Calculated properties

ωB97X-D3(BJ) gives gaseous MoO2H(iPr-amd)⁻ (doublet, anion of: (N,N'-diisopropylacetamidinato)hydridodioxomolybdenum) a Hirshfeld spin population of the monatomic H ligand on the central Mo of 0.02 and a Hirshfeld spin population on the N,N'-diisopropylacetamidinato ligand of 0.10.